cubic Mo3Zn [Pm-3n], vanadium at the Mo position, site fraction 1/24 by HSE06 => average DOS within approximately ±0.4 eV of the Fermi level 0.567 states/eV per atom
cubic Pt3In8Ga [Pm-3m], neutral In antisite on the Pt site (InPt), 24-atom supercell by optB88-vdW => average DOS within approximately ±0.4 eV of the Fermi level 0.320 states/eV per atom
monoclinic Sr2Cu7AgAs4 [C2/m], pair in the close arrangement by LDA => average DOS within approximately ±0.4 eV of the Fermi level 0.252 states/eV per atom
orthorhombic Sr5Pd2Sn [Fmmm], neutral vacancy on the Sr sublattice (VSr) (3-fold site), 32-atom supercell by PBEsol => average DOS within approximately ±0.4 eV of the Fermi level 0.514 states/eV per atom
tetragonal Sr4Zn [I4/mmm], Ga at the Zn position (GaZn), site fraction 1/5 by MS1 => average DOS within approximately ±0.4 eV of the Fermi level 1.004 states/eV per atom
tetragonal V3Te2 [I4/mmm], Se at the Te position (Se_Te), site fraction 1/10 by rVV10 => average DOS within approximately ±0.4 eV of the Fermi level 0.768 states/eV per atom
orthorhombic WAl3 [Pmm2], neutral W antisite on the Al site (WAl) (site 2 of 3), 32-atom supercell by PBEsol => average DOS within approximately ±0.4 eV of the Fermi level 0.381 states/eV per atom
NiAs-type IrSn [P6_3/mmc] by HSE06 => average DOS within approximately ±0.4 eV of the Fermi level 0.306 states/eV per atom
monoclinic Ni5Si2 [P2/m], Au at the Ni position (AuNi) (11-fold site), site fraction 1/20 by r²SCAN-L => average DOS within approximately ±0.4 eV of the Fermi level 0.565 states/eV per atom
rhombohedral Zr2ZnGa3 [R-3m], neutral vacancy on the Zr sublattice (VZr), 24-atom supercell by HSEsol+SOC => average DOS within approximately ±0.4 eV of the Fermi level 0.340 states/eV per atom
tetragonal Pt5Ag4 [I4/mmm] by PBEsol => average DOS within approximately ±0.4 eV of the Fermi level 0.776 states/eV per atom
monoclinic HfSnS2Te2 [Cm], As at the Te position (AsTe) (site 3 of 3), site fraction 1/12 by r²SCAN (remark: doubtful: the average over energy may be far from the value at the Fermi level itself, and can even change the other way) => average DOS within approximately ±0.4 eV of the Fermi level 0.264 states/eV per atom
Rh3Cu [C2/m], neutral O interstitial, 32-atom cell by r²SCAN+D3(BJ)-ATM => average DOS within approximately ±0.4 eV of the Fermi level 1.228 states/eV per atom
monoclinic MoIr4Cu3Al4 [C2], neutral vacancy on the Ir sublattice (VIr) (next to 5 Al, 4 Cu, 2 Ir and 1 Mo), 36-atom supercell by r²SCAN => average DOS within approximately ±0.4 eV of the Fermi level 0.474 states/eV per atom
monoclinic Fe2Ni3 [C2/m] by optB86b-vdW => average DOS within approximately ±0.4 eV of the Fermi level 0.998 states/eV per atom, spin polarisation of the electronic states near the Fermi level -55.25 %, maximum atom-resolved spin moment 2.636 μB
orthorhombic HfWTi2O8 [Cmmm], neutral vacancy on the O sublattice (VO) (next to 2 Ti and 1 W), 24-atom supercell by SG4 => average DOS within approximately ±0.4 eV of the Fermi level 0.441 states/eV per atom
FeRh2Pt [P4/mmm], neutral Rh vacancy, 32-atom cell by LDA (VWN) => average DOS within approximately ±0.4 eV of the Fermi level 1.138 states/eV per atom, spin polarisation of the electronic states near the Fermi level 3.74 %, maximum atom-resolved spin moment 3.091 μB
Ta5Ga2Si [Fmmm] by PBEsol (remark: doubtful: it relaxed to a cell whose proportions differ from the given one's by over 8%) => average DOS within approximately ±0.4 eV of the Fermi level 0.421 states/eV per atom
tetragonal CoPtPdNi [I-4m2], neutral vacancy on the Co sublattice (VCo), 32-atom supercell by PBEsol => average DOS within approximately ±0.4 eV of the Fermi level 1.354 states/eV per atom, spin polarisation of the electronic states near the Fermi level -48.81 %, total spin magnetic moment of the cell 24.15 μB, maximum atom-resolved spin moment 1.975 μB
orthorhombic Ca4Co3NiO4 [Fmmm] by r²SCAN => average DOS within approximately ±0.4 eV of the Fermi level 0.376 states/eV per atom, spin polarisation of the electronic states near the Fermi level -88.35 %, maximum atom-resolved spin moment 1.304 μB
hexagonal MnCoGe, Au at the Mn position (AuMn), site fraction 1/12 by r²SCAN => average DOS within approximately ±0.4 eV of the Fermi level 0.490 states/eV per atom, spin polarisation of the electronic states near the Fermi level -15.58 %, total spin magnetic moment of the cell 48.54 μB, maximum atom-resolved spin moment 3.701 μB
trigonal HfRhGe [P31m] by EV93 => average DOS within approximately ±0.4 eV of the Fermi level 0.569 states/eV per atom
tetragonal RhPt2 [I4/mmm], neutral interstitial H (H_i), 27-atom supercell by rev-vdW-DF2 => average DOS within approximately ±0.4 eV of the Fermi level 1.555 states/eV per atom
orthorhombic BaCa2Au2 [Cmc2_1], neutral Ca antisite on the Ba site (CaBa), 30-atom supercell by BEEF-vdW => average DOS within approximately ±0.4 eV of the Fermi level 0.687 states/eV per atom
Sc5Ga2Si [Fmmm] by rev-vdW-DF2 => average DOS within approximately ±0.4 eV of the Fermi level 1.152 states/eV per atom
SnGe3 [R3m], neutral Ge-on-Sn antisite (site 1 of 2), 32-atom cell by r²SCAN+SOC => average DOS within approximately ±0.4 eV of the Fermi level 0.055 states/eV per atom
orthorhombic Ba4Ni [Fdd2], neutral interstitial O (O_i), 30-atom supercell by r²SCAN => average DOS within approximately ±0.4 eV of the Fermi level 0.927 states/eV per atom
cubic Cu4Al [P2_13], Hg at the Al position (HgAl), site fraction 1/8 by PBEsol => average DOS within approximately ±0.4 eV of the Fermi level 0.311 states/eV per atom
orthorhombic Cr2CoC [Pnma] by r²SCAN => average DOS within approximately ±0.4 eV of the Fermi level 0.903 states/eV per atom
perovskite SrFeO3, Mn at the Fe position (MnFe), site fraction 1/8 by vdW-DF2 => average DOS within approximately ±0.4 eV of the Fermi level 0.323 states/eV per atom, spin polarisation of the electronic states near the Fermi level -25.97 %, total spin magnetic moment of the cell 26.36 μB, maximum atom-resolved spin moment 2.728 μB
rhombohedral Ba2Pt6GeAs [R-3m], Pb at the As position (PbAs), site fraction 1/4 by r²SCAN+rVV10 => average DOS within approximately ±0.4 eV of the Fermi level 0.365 states/eV per atom
tetragonal VPt14Zn [P4/mmm], Au at the Pt position (Au_Pt) (site 1 of 5), site fraction 1/28 by r²SCAN => average DOS within approximately ±0.4 eV of the Fermi level 0.947 states/eV per atom